First-principles data

- hexagonal BiBa3BO3 (P6_3/mmc): HSE computed Eg (direct) 2.35 eV